{"formula": "gaseous Si(SiH3)(NMe2)3", "xc": "PBE0-D3(BJ)", "dipole moment [D]": 1.56, "highest occupied molecular orbital (HOMO) energy [eV]": -5.96, "calculated HOMO–LUMO gap [eV]": 5.67, "zero-point energy (ZPE) [kJ mol⁻¹]": 718.0, "standard-state entropy at 298 K [J/(mol K)]": 556, "harmonic ν̃ of the most intense IR band [1/cm]": 1017}
{"formula": "amorphous In-Ga mixed oxide with a molar In-to-Ga ratio of 1:2", "case": "O vacancy (charge +1; the missing O was bonded to 1 In and 2 Ga; nearest metals In at 1.9 Å, Ga at 1.9 Å, Ga at 2.3 Å, Ga at 3.1 Å and Ga at 3.7 Å)", "xc": "HSE06", "remark": "not checked against measurements; a learned potential made the glass", "E(q) − [E(q+1) + E(q−1)]/2 (positive means charge state q is never stable) [eV]": 1.79}
{"formula": "wurtzite AlN", "sg": "P63mc", "case": "interstitial N next to interstitial N, in its lowest form at each charge", "xc": "DD-r2SCAN", "remark": "not checked against measurements", "relaxation volume in charge state +1 with the Fermi level at the valence band maximum [Å³]": 18.1, "relaxation volume of the defect with charge +1, electron chemical potential at the CBM [Å³]": 25.2, "slope of defect formation energy vs. (001) biaxial tensile strain, charge state +1, Fermi level at VBM [meV/%]": -467, "lowest slope of formation energy vs. tensile strain among defect orientations, uniaxial stress along [100], charge +1, Fermi level at the valence band maximum [meV/%]": -255, "upper limit over orientations of the formation energy vs. tensile strain slope, uniaxial stress along [100], charge +1, Fermi energy at the valence band edge [meV/%]": -11}
{"formula": "lone Hf atom on free-standing graphene with a divacancy edge-decorated by one H per rim atom (4 rim atoms)", "xc": "rev-vdW-DF2 on r2SCAN+rVV10 geometries", "remark": "the same calculation in r2SCAN+rVV10 missed its lab check; a lower state that displaces an atom of the sheet isn't counted", "depth of the deepest binding site below the free-atom energy (positive if bound) [eV]": 3.63, "energy at the global minimum site vs. adatom on the pristine sheet [eV]": -2.01}
{"formula": "breakup of the free negative ion PtBr2(CO)⁻ into PtBr(CO) and Br⁻ fragments", "xc": "ωB97M-V//ωB97X-D3(BJ)", "remark": "not checked against measurements", "D(0 K) [eV]": 1.92}
{"formula": "a-In–Ga–Zn–O with cation ratio In:Ga:Zn = 1:3:2", "case": "In atom (bonded to 5 O at 2.06 to 2.55 Å), non-defective cell, melt-quench realization 3", "xc": "HSE06 on r2SCAN geometries", "remark": "such values missed their lab check, which had only other elements; a learned potential made the glass; the sign means little, as η is near 1", "C_Q (e²qQ/h) of ¹¹⁵In [MHz]": 258}
{"formula": "phosphorus at a Σ3 (112)[1-10] symmetrical tilt grain boundary in face-centered cubic rhodium", "case": "interstitial solute, areal density 2.83 nm⁻²", "xc": "r²SCAN", "d_min(P-Rh) [Å]": 2.20, "q_Bader(P solute) [e]": 0.20, "normal expansion relative to the clean grain boundary [Å]": 0.30}
{"formula": "splitting of GeF3-OSiH3 (model cluster for the oxide of SiGe) at its Ge–O bond by HF together with H3O⁺ in aqueous medium", "case": "microsolvated by 3 additional H2O, c(preassociated etchant) = 1 mol/L, associative path", "xc": "ωB97M-V/C-PCM//B3LYP-D4", "remark": "this method missed its lab check; the change with temperature is unreliable; rough, as its top isn't a saddle", "lg(k/s⁻¹) per bond from Eyring theory at 80 °C and c(preassociated etchant) = 1 mol/L": 3.3}
{"formula": "amorphous InGaZnO4 with a low mass density of 4.75 g cm⁻³", "case": "O atom (of those within 4 Å) whose 1s level changes most at interstitial H (charge -1)", "xc": "r²SCAN", "remark": "such values missed their lab check; a learned potential made the glass; some sites aren't minima in HSE06; some sites include a lasting rearrangement of the glass; most sites probably have a lower form", "average absolute ¹⁷O quadrupole coupling constant C_Q for 32 sites [MHz]": 4.13, "smallest magnitude of C_Q = e²qQ/h for ¹⁷O among 32 sites [MHz]": 1.79, "maximum absolute nuclear quadrupole coupling constant C_Q of oxygen-17 among 32 sites [MHz]": 6.14, "1σ spread in the magnitude of C_Q(¹⁷O) across 32 sites [MHz]": 1.17, "mean abs(C_Q) of ¹⁷O bonded to 2 Ga and 1 Zn (3 sites) [MHz]": 5.42, "mean abs(C_Q) of ¹⁷O bonded to 2 In and 1 Ga (3 sites) [MHz]": 4.98}
{"formula": "non-crystalline SiO2 with 4.1 surface OH groups per square nanometer", "case": "reaction O-[C3H9Si]* + MoO2Cl2 → O-MoOCl2(O[C3H9Si])* at a full inhibitor layer of (dimethylamino)trimethylsilane (bound by SiMe3(NMe2) + H* → SiC3H9* + C2H7N; 2.8 per nm²), in-plane cell area 1.45 nm², pressure of the gas 10 Pa", "xc": "transition-state theory on ωB97M-V//r2SCAN+rVV10", "remark": "not checked against measurements; an unconfirmed saddle; one patch of a glass that a learned potential made; the slab has a lower form; with estimated vibrations", "log10[k(400 °C)/s⁻¹] for the adsorbed precursor state reacting": 1.1}
{"formula": "SnO2:Sb (P42/mnm, 2.08% of Sn sites, [Sb] = 5.7×10²⁰ cm⁻³)", "case": "without spin-orbit coupling, periodic arrangement of neutral dopant atoms, undoped bulk r2SCAN cell dimensions", "xc": "TASK on r2SCAN geometries", "remark": "the same calculation in HSE06 missed its lab check", "Burstein–Moss shift of the undoped host at the same electron concentration in the rigid-band approximation [eV]": 0.956, "Drude effective mass of the dopant-free host with as many conduction electrons, modelled with rigid bands [m_e]": 0.358, "ħω_p (unscreened, undoped host in the RBA, equal electron density) [eV]": 1.49}
{"formula": "a-In–Ga–Zn–O with cation ratio In:Ga:Zn = 4:1:1", "case": "O atom (bonded to 3 In; 3.08 Å from the defect) at interstitial H (charge +1; as a hydroxyl; nearest metals In at 2.7 Å, In at 2.8 Å, In at 2.9 Å, In at 3.0 Å and In at 3.1 Å)", "xc": "r²SCAN", "remark": "not checked against measurements; a learned potential made the glass; includes a lasting rearrangement of the glass; without the cell's charged background, about 0.2 eV higher per unit of positive charge; with the core hole its sign may differ", "initial-state oxygen 1s core-electron binding energy minus its mean value in the film without defects [eV]": -0.57, "ΔE_B(O 1s, initial state) with respect to the same site in the defect-free cell [eV]": -0.13}
{"formula": "NH2/NH-terminated amorphous Si3N4 (4.3 NH2/nm², 4.3 NH/nm²)", "case": "reaction N-H* + MoO2Cl2 → N-MoO2Cl* + HCl at a full inhibitor layer of benzenethiol (bound by PhSH + NH2* → C6H5S* + NH3; 3.4 per nm²), less one molecule per cell,, in-plane cell area 1.16 nm², pressure of the gas 10 Pa", "xc": "transition-state theory on r2SCAN+rVV10", "remark": "not checked against measurements; its edge-sharing tetrahedra may be unusually reactive; one patch of a glass that a learned potential made; the slab has a lower form; with estimated vibrations", "Arrhenius activation energy of the reaction from the adsorbed state at 400 °C [eV]": 1.35, "log10(A / s⁻¹) for the reaction from the adsorbed state at 400 °C": 13.2, "log10[k(400 °C)/s⁻¹] for the adsorbed precursor state reacting": 3.1, "decadic logarithm of the reaction probability per incident molecule at 400 °C": -6.1}
{"formula": "amorphous HfO2 with 6.7 OH per nm²", "case": "reaction O-H* + HfCp(NMe2)3 → O-Hf(C5H5)(NMe2)2* + HNMe2 (HfCp(NMe2)3 = (cyclopentadienyl)tris(dimethylamido)hafnium) at a full inhibitor layer of butylamine (bound by BuNH2 + OH* → C4H10N* + H2O; 4.2 per nm²), less one molecule per cell,, 1.19 nm² cell", "xc": "HSE06-D3(BJ)//r2SCAN+rVV10", "remark": "not checked against measurements; a surface atom is drawn up, over an unknown barrier; one patch of a glass that a learned potential made; the top may be a constrained point on the way into the layer", "apparent barrier (transition state vs. separated reactants) [eV]": 0.60, "inhibitor-induced shift in transition-state energy (inhibited minus uninhibited surface, each at its best site) [eV]": 2.35}
{"formula": "C14 Laves phase LuOs2", "case": "single-crystalline, (0001) top surface, I ∥ [11-20], specularity parameter p = 0 at all surfaces", "xc": "r2SCAN + a Boltzmann size-effect model", "remark": "not checked against measurements; its bulk resistivity comes from a calculation that missed its lab check; the mean free path is too short for Boltzmann transport to be reliable", "film resistivity ρ at t = 5 nm, T = 295 K [μΩ·cm]": 130, "film resistivity ρ at t = 10 nm, T = 295 K [μΩ·cm]": 123, "film resistivity ρ at t = 20 nm, T = 295 K [μΩ·cm]": 120}
{"formula": "diamond-cubic Ge", "sg": "Fd-3m", "case": "point defect N_Ge, net magnetization 0 μB (q = +1), 1 μB (q = 0)", "xc": "DD-r2SCAN + one-dimensional multiphonon theory with HSE06 coupling", "remark": "other routes probably dominate; depends on where the coupling is taken; such values missed their lab check badly, and real capture can be far faster", "direct multiphonon hole capture cross-section at room temperature, charge state 0 [cm²]": 2.4e-22}
{"formula": "Cu1 S2", "sg": "Pnnm", "xc": "RPBE + Boltzmann transport", "remark": "the same calculation in r2SCAN missed its lab check", "phonon-limited electrical resistivity along a at 295 K [μΩ·cm]": 23.1, "phonon-limited electrical resistivity along b at 295 K [μΩ·cm]": 35.2, "ρ_c(295 K), phonon-limited [μΩ·cm]": 32.1, "directionally averaged electron-phonon resistivity at 295 K [μΩ·cm]": 29.2}
{"formula": "amorphous In-Ga mixed oxide with a molar In-to-Ga ratio of 1:5", "case": "Ga atom (bonded to 4 O; 3.14 Å from the defect) at interstitial H (charge -1; as H on metal; nearest metals Ga at 1.7 Å, In at 2.3 Å, Ga at 2.5 Å, In at 2.8 Å and In at 3.1 Å)", "xc": "HSE06 on r2SCAN geometries", "remark": "such values missed their lab check; a learned potential made the glass; usually not the lowest form at this charge", "nuclear quadrupole coupling constant C_Q of ⁷¹Ga [MHz]": 26.5}
{"formula": "an adlayer of MeCp on Si-terminated HfSi(210) (axes b < c < a)", "case": "1.07 nm² cell", "xc": "rev-vdW-DF2", "remark": "not checked against measurements", "average formation energy per adsorbed species at 0.9 per square nanometre, relative to CH4 and H2 in the gas phase [eV]": 4.84, "average formation energy per adsorbed species at 1.9 per square nanometre, relative to CH4 and H2 in the gas phase [eV]": 4.88, "average formation energy per adsorbed species at 2.8 per square nanometre, relative to CH4 and H2 in the gas phase [eV]": 5.15, "average formation energy per adsorbed species at 3.7 per square nanometre, relative to CH4 and H2 in the gas phase [eV]": 5.54}
{"formula": "the gas-phase reaction AlMe2(NEt2) → AlMe2(NHEt) + C2H4", "xc": "CCSD(T)//PBE0-D3(BJ)", "remark": "not checked against measurements", "ΔrH(298 K) [kJ mol⁻¹]": 68.0}
{"formula": "NaCl-type MgO with 1 Be substituted for Mg per 16 formula units", "case": "monoclinic Cm structure, constrained to the NbN lattice in the (111) film plane", "xc": "r2SCAN+rVV10", "remark": "not checked against measurements", "O contribution to the valence band maximum": 0.98, "O contribution to the conduction band minimum": 0.50, "Mg contribution to the conduction band minimum": 0.46, "Be contribution to the conduction band minimum": 0.05}
{"formula": "wurtzite Al0.67Sc0.33N with La on 2.08% of the cation sites", "case": "stress-free, one quasi-random Al31Sc16LaN48 cell, uniform polarization reversal through the layered hexagonal structure", "xc": "r²SCAN", "remark": "the same calculation in r2SCAN+rVV10 missed its lab check; real films switch at far lower fields", "intrinsic E_c from the steepest slope of the path (forward) [MV/cm]": 15.4, "theoretical intrinsic coercivity from the steepest slope of the polarization-reversal path, backward [MV/cm]": 15.7}
{"formula": "Si3N4 on the polar faces of GaN", "case": "N atom (bonded to 4 Ga at 1.94 to 1.97 Å; 5.9 Å into the GaN from the interface at the N face (000-1) of GaN) in a stack", "xc": "HSE06", "remark": "one small model of the interface", "ground-state intrinsic atomic orbital (IAO) charge on the nitrogen atom [e]": -0.85}
{"formula": "Al3 Ti1", "sg": "I4/mmm", "xc": "r2SCAN+rVV10 on rescaled r2SCAN geometries", "formation enthalpy [eV/atom]": -0.44, "measured": "Al3 Ti1 (DO22, I4/mmm): formation enthalpy = -146.4 kJ/mol (298 K)"}